Simulation summary

## Mo(110) with O occupying threefold hollows at half-monolayer coverage, (2×1), band of the bend of OH bonded to three Mo (mixed with the Mo-O stretch of OH bonded to three Mo; the lower in wavenumber of 2 such; one mode per cell) at the reacting site after the step H2O → OH* + H* (H2O dissociates at a bond to H), cell area 1.1 nm²
DFT (PBEsol) results
remark: such values missed their lab check in r2SCAN+rVV10; the product may have lower forms
harmonic frequency ω: 587 cm^-1

## a-GaZnO (Ga:Zn = 5:1), Zn atom (neighbours O at 1.97, 1.98, 2.12 and 2.17 Å; H at 1.72 Å; nearest metal Ga at 2.69 Å; 1.72 Å from the defect) at an O vacancy holding one H (charge -1; as H on metal; the missing O was bonded to 2 Ga and 1 Zn; nearest metals Ga at 1.6 Å, Ga at 1.6 Å, Zn at 2.3 Å, Ga at 2.9 Å and Ga at 3.1 Å)
LAK ΔSCF on r²SCAN geometries results
remark: not checked against measurements; a learned potential made the glass; metals trap two of the electrons; without the cell's charged background, about 0.2 eV higher per unit of positive charge
zinc 2p core-level binding energy minus its mean value in the film without defects: 0.16 eV

## a-InGaZnO (In:Ga:Zn = 2:1:3), Zn atom (with a share of the trapped electrons; neighbours O at 1.92, 1.97 and 1.97 Å; nearest metal In at 2.80 Å; 4.25 Å from the defect) at interstitial H (charge -1; as a hydroxyl; nearest metals Zn at 2.5 Å, In at 2.7 Å, Zn at 2.7 Å, Zn at 2.8 Å and In at 3.1 Å)
r2SCAN meta-GGA results
remark: a learned potential made the glass; metals trap two of the electrons, and in HSE06 such forms are almost never as stable as charge +1; includes a lasting rearrangement of the glass
change in s-orbital occupation in the atomic sphere relative to the same atom in the defect-free structure: 0.05

## reaction Ru(CH2CHCHCH2)(PhEt)* + O* → Ru(CH2CHCHCH)(PhEt)* + OH* on Ru(0001) precovered with 7.5 O per nm², 1.59 nm² cell, PhEt: ethylbenzene
harmonic transition-state theory on optB88-vdW//rev-vdW-DF2 results
remark: the same calculation in rev-vdW-DF2 missed its lab check on clean surfaces' barriers; an adsorbate's ring lies on the surface, and has nearly left its metal; an adsorbed state may be short-lived; the barrier may be far too high, as the path may not begin at the reactant's lowest pose; may be too fast, as any rise to the separated fragments isn't counted
log10(k<sub>f</sub>/s⁻¹) at 200 °C, per site at unit coverages: -5.1
log10(k<sub>f</sub>/s⁻¹) at 300 °C, per site at unit coverages: -1.9
log10(k<sub>f</sub>/s⁻¹) at 400 °C, per site at unit coverages: 0.4

## otherwise clean Si(001)-2×1, reaction SiHCl2* → SiHCl* + Cl* (decomposition of an adsorbed fragment; the group's Cl moves to a surface Si atom that is bonded to its site, and its Si atom bonds to a surface Si atom that is bonded to its site) at neighbouring atoms of two dimers in one row (Si-SiHCl2 and Si-H), 2.36 nm² cell
r²SCAN+rVV10 results
remark: this method missed its lab check on barriers; the reference surface isn't in its lowest form; the reference surface relaxed to a lower form
activation barrier: 1.02 eV
reverse barrier: 0.96 eV

## the reactant complex of the gas-phase ligand exchange Cu(dmap)2 + SiH3N(CH3)2 → Cu(N(CH3)2)(dmap) + SiH3OCH(CH2N(CH3)2)(CH3), doublet; dmap: 1-dimethylamino-2-propoxide
PW6B95-D3(BJ)//ωB97X-D3(BJ) results
remark: not checked against measurements
H<sub>rel</sub> (298 K, separated reactants as zero): -27.7 kJ/mol

## h-BN, Mg–Mg complex (Mg<sub>B</sub>–Mg<sub>B</sub>), at the measured lattice, charge -1, spin 1/2, about C1 symmetry, nucleus: Mg with 4 N at 1.92 to 2.27 Å, part of the defect, 1.92 Å from the atom with the most spin
r²SCAN on HSE06 geometries results
remark: this charge is never the stable one; the sign means little, as η is near 1
²⁵Mg NQCC: 10.9 MHz

## clean (101) face of TiO<sub>2</sub> in the anatase structure, Cl atom (bonded to Ta, and to Ti of the surface; one of 2 alike) of intact adsorbed TaCl5, coverage 0.86 × 10¹⁴ cm⁻²
r²SCAN ΔSCF on r²SCAN+rVV10 geometries results
remark: not checked against measurements
Cl 2p3/2 binding energy shift with respect to the mean Cl bonded to Ta in the free TaCl<sub>5</sub> molecule (5 atoms): -1.99 eV
initial-state contribution to the Cl 2p3/2 XPS shift relative to Cl bonded to Ta in the isolated TaCl<sub>5</sub> molecule, averaged over 5 such atoms: -0.77 eV
final-state part of the Cl 2p3/2 XPS binding-energy shift relative to Cl bonded to Ta in isolated TaCl<sub>5</sub>, mean over 5 such atoms: -1.22 eV

## (1-102)-oriented α-Al<sub>2</sub>O<sub>3</sub> with a hydroxylated surface (4.1 terminal and 4.1 bridging OH sites/nm²), band of the O-H stretch of hydrogen-bonded OH bonded to three Al (3 modes per cell) at the reacting site before the step O-H* + SiMe3(NMe2) → O-SiMe3* + HNMe2, cell area 1.2 nm²
r²SCAN+rVV10 results
remark: such values missed their lab check in r2SCAN+rVV10
mean harmonic wavenumber weighted by IR intensity: 2858 cm^-1
harmonic frequency with H replaced by D: 2089 cm^-1

## a-InGaO (In:Ga = 1:1), Ga atom (bonded to 6 O at 1.93 to 2.16 Å), quenched sample no. 5, free of defects
HSE06 on r²SCAN geometries results
remark: such values missed their lab check; a learned potential made the glass
⁷¹Ga quadrupolar coupling constant C_Q: 13.5 MHz

## bare wurtzite ZnO(10-10), surface Zn atom (bonded to 4 O; 1.1 Å below the adsorbate-free surface's top heavy atom) beside the adsorbed product of the step AlMe2* → AlMe* + Me* (earlier: AlMe3 monomer dissociates at its bond to Me), coverage 0.75 per nm²
PBEsol ΔSCF on r²SCAN+rVV10 geometries results
remark: its lab check passed, but had no case like this; the product may have lower forms
ΔBE(Zn 2p3/2) vs. the substrate peak: 0.40 eV

## bare cubic TaN(100), distorted, C atom (bonded to 2 H and 2 C; 3.0 Å above the adsorbate-free surface's top heavy atom) of intact adsorbed BuSH, coverage 0.65 per nm²
RPBE ΔSCF on r²SCAN+rVV10 geometries results
remark: not checked against measurements; the thin slab distorts; the surface is metastable, as it has a lower form; the slab is probably too thin, so it may be 0.4 eV off; the hole is probably overscreened in this small cell
core-level C 1s binding-energy shift (relative to C bonded to 2 H and 2 C in gaseous BuSH, 1.52 and 1.53 Å from its heavy neighbours, after adding the adsorbate-free surface's work function): -1.38 eV

## CpRh(COD)* -> CpRh(cyclo[CCH<sub>2</sub>CH<sub>2</sub>CHCHCH<sub>2</sub>CH<sub>2</sub>CH])* + H* on rhodium(100), cod: 1,5-cyclooctadiene
harmonic transition-state theory on rev-vdW-DF2 results
remark: this method missed its lab check on barriers; an adsorbate's ring lies on the surface, and has nearly left its metal; only an estimate, as no saddle converged
log10 of the site-normalized backward rate constant in s⁻¹ at unit coverages, 300 °C: -10.6

## interstitial Li atom in the vicinity of the a-HfO<sub>2</sub>/a-InGaZn<sub>4</sub>O<sub>7</sub> interface, 1.6 Å into the amorphous InGaZn4O7 from interface 2, bonded to 4 O + 1 Zn at charge +1
HSE06 hybrid DFT results
remark: one site in one model; shallow levels aren't counted; includes a wider rearrangement of the stack
stable charge state q for any E<sub>F</sub> in the a-InGaZn<sub>4</sub>O<sub>7</sub> gap: 1 e

## a-InGaZnO (In:Ga:Zn = 2:3:1), O atom (neighbours Ga at 1.87 Å (which has 4 O), Zn at 2.03 Å (4 O), In at 2.19 Å (4 O); 2.61 Å from the defect) at interstitial H (charge -1; as H on metal; nearest metals Ga at 1.6 Å, In at 1.9 Å, Ga at 2.9 Å, In at 3.3 Å and Ga at 3.4 Å)
HSE06 on r²SCAN geometries results
remark: such values missed their lab check; a learned potential made the glass; usually not the lowest form at this charge; includes a lasting rearrangement of the glass
¹⁷O C_Q: 6.23 MHz
asymmetry parameter η of the electric field gradient tensor: 0.23

## hafnon (HfO<sub>4</sub>Si), Si–Al complex (Si<sub>Hf</sub>–Al<sub>Si</sub>), charge 0, spin 1/2, about C1 symmetry, nucleus: O with 1 Si at 1.63 Å and 2 Hf at 2.13 to 2.24 Å, 4.92 Å from the atom with the most spin
r²SCAN on HSE06 geometries results
remark: a lower, rearranged state exists; the sign means little, as η is near 1
quadrupolar coupling constant χ of oxygen-17: -2.56 MHz

## reaction Ir(MeCp)(cod)* + O* → Ir(MeCp)* + cyclo[CH(O)CH2CH2CHCHCH2CH2CH]* on Ir(100), cod: 1,5-cyclooctadiene
harmonic transition-state theory on rev-vdW-DF2 results
remark: this method missed its lab check on barriers; the path may rise further; only an estimate, as no saddle converged; further bonds break past the saddle
log10(k<sub>f</sub>/s⁻¹) at 200 °C, per site at unit coverages: -9.8
log10(k<sub>f</sub>/s⁻¹) at 300 °C, per site at unit coverages: -5.6
log10(k<sub>f</sub>/s⁻¹) at 400 °C, per site at unit coverages: -2.6
log10 of the site-normalized backward rate constant in s⁻¹ at unit coverages, 300 °C: -31.2

## 3C-SiC (F-43m) containing 1.5×10²¹ cm⁻³ of substitutional Tl_C (3.12% of the C sublattice), neutral dopants arranged periodically, fixed undoped r2SCAN cell, without spin-orbit interaction
r2SCAN meta-GGA results
remark: not checked against measurements
calculated lowest minority-spin in-gap impurity band centre, E − E<sub>VBM</sub>: 1.62 eV
calculated lower edge of the lowest minority-spin in-gap impurity band relative to the VBM: 1.48 eV
calculated E<sub>top</sub> − E<sub>VBM</sub> of the lowest minority-spin in-gap impurity band: 1.97 eV
electron occupation of the lowest spin-down (minority) impurity band in the gap: 98 %
thallium share of the lowest minority-spin impurity-derived band in the band gap: 29 %
percentage of the lowest-energy minority-spin dopant-induced gap band residing on atoms next to thallium: 26 %

## HfO2 in Pca21, W on Hf's site, net spin 2 μB at charge 0 and 3 μB at charge -1
HSE06 hybrid DFT results
remark: such barriers missed their lab check, and real ones can be far lower
classical barrier for electron capture at charge state 0 (configuration-coordinate diagram): 0.00 eV
activation barrier for capture of an electron at charge 0, Marcus model: 0.00 eV
Marcus barrier for hole capture in charge state -1: 2.14 eV

## AlSc in Pm-3m, W diffusion by exchange with a vacancy, initial configuration W on Sc site plus V(Sc), ground-state pair has W shifted to the Al site
PBEsol on r²SCAN geometries results
remark: not checked against measurements; activation energies built on it missed their lab check
activation energy for migration in three dimensions: 2.00 eV
peak energy of the highest impurity–vacancy exchange step, measured from the most strongly bound impurity–vacancy pair: 2.00 eV

## Al<sub>3</sub>Sc in Pm-3m, L1_2 phase, under uniaxial tensile stress along [211]
RPBE results
remark: past the first instability in r2SCAN
true tensile stress at 17.5% strain: 12.1 GPa
true tensile stress at 20% strain: 12.7 GPa
true tensile stress at 22.5% strain: 13.0 GPa
true tensile stress at 25% strain: 12.9 GPa
true tensile stress at 27.5% strain: 12.3 GPa

## amorphous In-Ga oxide (In:Ga = 3:1), H atom (neighbours In at 1.87 Å (which has 5 O), In at 1.92 Å (5 O); nearest O at 2.31 and 2.58 Å) at an O vacancy with one H 3.2 Å away (charge 0; as H on metal; the missing O was bonded to 4 In; the metals nearest to the vacant site are In at 1.9 Å, In at 2.0 Å, In at 2.4 Å, In at 3.8 Å and In at 3.8 Å)
LAK on r²SCAN geometries results
remark: a learned potential made the glass; it may ionize in a larger cell; this form is never the stable one in HSE06
atomic s spin population ρ<sub>s</sub> in the PAW sphere: 0.005 electrons

## B1 MgO, Au atom occupying a Mg lattice site, charge 0, spin 1/2, about D4h symmetry, nucleus: O with 5 Mg at 2.04 to 2.15 Å and 1 Au at 2.19 Å, 2.19 Å from the atom with the most spin, mean of 4 alike
HSE06 hybrid DFT results
¹⁷O Fermi contact term: -57.6 MHz
¹⁷O anisotropic hfi parameter (A∥ − a)/2: -20.0 MHz
quadrupolar coupling constant χ of oxygen-17: -3.79 MHz
η<sub>Q</sub>: 0.02
local spin population from Voronoi analysis: 0.115 electrons
s contribution to the site's PAW-sphere spin magnetisation: 0.007 electrons

## gas-phase dissociative ionization e⁻ + PtCp(OH) → PtCp⁺ + OH + 2 e⁻
CCSD(T)//ωB97X-D3(BJ) results
remark: not checked against measurements; a ground state's spin is unsure
thermochemical threshold at 0 K: 10.93 eV